Relaxed structures from a DFT study of Mg on Si's site next to Ti on Si's site in SiC (P63mc); 4H polytype, on the quasi-cubic site of Si and the quasi-cubic site of Si

They can include metastable forms, forms that only their symmetry keeps from distorting, and reference structures, such as a clean host or a free molecule. Many lattices were held, and may come from another functional. Learned potentials proposed many of the starting structures, and made any amorphous part.

A supercell with the defect (80 C, 1 Mg, 78 Si and 1 Ti atoms, charge -1, net moment 1 μB), relaxed in HSE06:
160
Lattice="-6.1558 10.6622 0 7.6948 -2.6655 -10.0772 -12.3116 -5.3311 0" pbc="T T T"
Si -9.199 0 -10.059
Si -1.544 2.659 -10.076
Si -0.039 5.315 -10.063
C -3.073 -5.335 -8.19
C -7.692 -2.662 -8.188
C -4.616 -2.667 -8.192
C -1.54 -2.663 -8.186
C 1.533 -2.667 -8.189
C 4.611 -2.671 -8.19
C -9.228 0.006 -8.18
C -6.156 0 -8.19
C -3.078 0.002 -8.186
C -0.003 0.003 -8.189
C 3.075 -0.002 -8.192
C -7.691 2.666 -8.186
C -4.612 2.663 -8.185
C -1.539 2.666 -8.187
C 1.541 2.67 -8.188
C -6.152 5.33 -8.186
C -3.081 5.328 -8.188
C -0.004 5.334 -8.182
C -6.153 -5.339 -8.099
C -10.769 2.653 -8.004
Si -3.08 -3.564 -7.565
Si -0.004 -3.557 -7.561
Si -7.695 -0.888 -7.553
Si -4.62 -0.892 -7.563
Si -1.541 -0.889 -7.559
Si 1.536 -0.888 -7.563
Si 4.617 -0.898 -7.551
Si -6.16 1.779 -7.56
Si -3.078 1.777 -7.555
Si 0.001 1.778 -7.559
Si 3.081 1.775 -7.563
Si -7.697 4.439 -7.558
Si -4.619 4.44 -7.558
Si -1.54 4.445 -7.557
Si 1.54 4.451 -7.561
Si -3.078 7.108 -7.563
Si -4.609 -6.243 -7.529
Si -6.155 -3.559 -7.55
Si -9.242 1.789 -7.53
Si 0.01 7.12 -7.535
C -7.699 -6.229 -5.656
C -9.23 -3.557 -5.671
C -3.083 -3.555 -5.667
C -6.158 -3.547 -5.652
C -10.773 -0.881 -5.668
C -7.696 -0.892 -5.659
C -4.624 -0.892 -5.672
C -1.54 -0.886 -5.666
C 1.537 -0.888 -5.669
C -6.155 1.775 -5.663
C -3.077 1.777 -5.662
C 0.001 1.779 -5.665
C -7.694 4.441 -5.657
C -4.619 4.441 -5.662
C -1.542 4.444 -5.666
C -6.16 7.107 -5.665
C -3.082 7.106 -5.67
C -12.332 1.77 -5.637
C -9.213 1.767 -5.631
C -10.764 4.456 -5.627
Si -10.765 -2.659 -5.052
Si -1.546 -2.666 -5.052
Si -3.087 -0.004 -5.052
Si -4.614 7.997 -5.054
Si -6.154 -5.33 -5.038
Si -7.695 -2.666 -5.035
Si -4.619 -2.665 -5.039
Si -9.23 0.001 -5.029
Si -6.158 -0.001 -5.041
Si 0.003 0.003 -5.038
Si 3.084 -0.004 -5.045
Si -10.77 2.664 -5.048
Si -7.69 2.664 -5.029
Si -4.618 2.663 -5.042
Si -1.537 2.671 -5.04
Si -9.231 5.334 -5.03
Si -6.157 5.331 -5.039
Si -3.078 5.335 -5.046
Si -0.002 5.336 -5.037
Si -1.544 7.993 -5.029
C -9.221 -5.338 -3.169
C -10.76 -2.659 -3.181
C -12.309 0.005 -3.155
C -6.163 -0.003 -3.152
C -3.098 -0.011 -3.18
C -4.624 2.661 -3.157
C -1.535 2.677 -3.153
C -3.077 5.338 -3.161
C -7.706 7.993 -3.167
C -4.607 7.995 -3.17
C -7.695 -2.669 -3.147
C -4.619 -2.669 -3.15
C -9.234 -0.003 -3.142
C 0.006 0.006 -3.144
C -13.852 2.664 -3.142
C -10.771 2.665 -3.149
C -7.691 2.669 -3.141
C -12.31 5.329 -3.146
C -9.228 5.333 -3.141
C -6.153 5.334 -3.146
Si -6.156 8.872 -2.565
Si -10.736 -4.425 -2.517
Si -7.69 -4.447 -2.513
Si -12.28 -1.769 -2.538
Si -9.229 -1.777 -2.511
Si -6.158 -1.78 -2.519
Si -3.083 -1.776 -2.525
Si -13.847 0.887 -2.522
Si -10.771 0.892 -2.518
Si -7.698 0.89 -2.517
Si -4.623 0.884 -2.521
Si -1.567 0.882 -2.541
Si -15.386 3.56 -2.524
Si -12.308 3.554 -2.52
Si -9.235 3.554 -2.519
Si -6.156 3.556 -2.515
Si -3.093 3.563 -2.533
Si -10.772 6.216 -2.519
Si -7.693 6.222 -2.519
Si -4.612 6.225 -2.525
C -10.586 -4.351 -0.702
C -12.186 -1.719 -0.678
C -1.717 0.874 -0.735
C -3.192 3.622 -0.668
C -6.159 8.638 -0.714
C -6.15 -1.777 -0.623
C -9.189 -1.745 -0.617
C -13.845 0.89 -0.625
C -10.763 0.911 -0.621
C -7.702 0.902 -0.622
C -4.662 0.883 -0.625
C -15.378 3.563 -0.626
C -12.307 3.555 -0.621
C -9.238 3.557 -0.622
C -6.178 3.56 -0.62
C -13.803 6.217 -0.618
C -10.762 6.214 -0.622
C -7.701 6.206 -0.623
C -4.616 6.229 -0.625
C -9.254 8.87 -0.627
Ti -1.535 2.657 -0.054
Mg -12.285 -5.295 -0.002
Si -10.718 -2.666 -0.02
Si -7.681 -2.668 -0.003
Si -15.391 0.012 0
Si -12.293 0.007 -0.009
Si -9.229 0.012 -0.002
Si -6.178 -0.001 -0.003
Si -3.117 -0.005 -0.01
Si -13.847 2.667 -0.004
Si -10.772 2.671 0
Si -7.706 2.671 -0.002
Si -4.644 2.663 -0.009
Si -12.295 5.328 0
Si -6.156 5.335 0
Si -15.367 5.357 -0.013
Si -10.781 7.987 -0.002
